Simulation summary

An In atom (bonded to 5 O; 3.45 Å from the defect) at interstitial H (charge -1; as H on metal; nearest metals In at 1.8 Å, In at 2.1 Å, Zn at 2.9 Å, In at 3.4 Å and In at 3.5 Å) in a-InGaZnO₄ at a low density of 5.53 g/cm³ was studied in LAK on r2SCAN geometries (remark: such values missed their lab check, which had only other elements; a learned potential made the glass; usually not the lowest form at this charge; the sign means little, as η is near 1), where its quadrupole coupling C_Q of ¹¹⁵In equals 229 MHz. Within ωB97M-V//r2SCAN+rVV10, the reaction Ga(CH3)3(g) → Ga(CH3)2* + CH3* (dissociative adsorption; Ga(CH3)2 goes to the N atom and CH3 to the Ga atom) at two bonded surface atoms (bare Ga and bare N) on clean (11-20) surface of GaN (1.14 nm² cell) (remark: not checked against measurements) is found to have a reaction energy (from the separated reactants to the product) of -2.16 eV. Within r2SCAN+rVV10, N_Se + N_Se (top–bottom nearest neighbors) in WSe₂ (2H, free-standing monolayer) (remark: not checked against measurements) is found to have a formation energy when neutral (from N2 gas and solid Se) of 2.49 eV. gaseous Mg(OH)(OiPr)⁻ (doublet, anion of: hydroxo(isopropoxo)magnesium) was studied in ωB97X-D3(BJ), where its Hirshfeld charge on the Mg atom equals 0.04 e, its Hirshfeld charge on the hydroxo ligand equals -0.47 e, its Hirshfeld charge on the isopropoxo ligand equals -0.56 e, its Hirshfeld spin population on the Mg atom equals 0.90, its Hirshfeld spin population on the hydroxo ligand equals 0.06 and its Hirshfeld spin population on the isopropoxo ligand equals 0.04. Within DFT (PBEsol), polar orthorhombic (Pca21) ZrO2 with Gd on 12.5% of the cation sites, Ti on 6.25% of the cation sites and compensating vacancies on 3.12% of the O sites (stress-free, one quasi-random Zr26Gd4Ti2O62 cell) (remark: not checked against measurements; the polar phase is strongly distorted) is found to have a Hill bulk modulus of 198 GPa and a Hill shear modulus of 84 GPa. the decomposition of adsorbed Ru(acac)3 to adsorbed Ru(acac)2 and adsorbed acetylacetonate on the ruthenium (0001) surface precovered with 5.0 hydrogen atoms per square nanometer (1.59 nm² cell, acac: acetylacetonate) was studied in r2SCAN+rVV10//rev-vdW-DF2 (remark: the same calculation in rev-vdW-DF2 missed its lab check on clean surfaces' barriers; the search may have missed a lower arrangement of the layer; DFT didn't follow the whole path; the clean surface's value is doubtful), where its energy of the transition state less that on the clean surface, both relative to the gas equals 0.19 eV. Within binary-encounter-Bethe (BEB) theory on Hartree-Fock orbitals with an ωB97M-V threshold, gaseous ZnMe(SiMe3) (name: methyl(trimethylsilyl)zinc) (remark: not checked against measurements) is found to have a total electron-impact ionization cross section at 10 eV of 0.425 Å², a total electron-impact ionization cross section at 12 eV of 1.08 Å², a total electron-impact ionization cross section at 15 eV of 2.81 Å², a total electron-impact ionization cross section at 20 eV of 7.12 Å², a total electron-impact ionization cross section at 30 eV of 13.0 Å² and a total electron-impact ionization cross section at 50 eV of 17.6 Å². Within r2SCAN with HSE06 band edges, the N interstitial in LiNbO3-type LiTaO₃ (remark: a lower state may be missing; the host's gap is unsure) is found to have a transition level above valence band (+3/+2) of 2.15 eV, a transition level below conduction band (+3/+2) of 3.28 eV, a transition level above valence band (+2/0) of 2.49 eV, a transition level below conduction band (+2/0) of 2.95 eV, a transition level above valence band (0/-1) of 3.30 eV and a transition level below conduction band (0/-1) of 2.13 eV.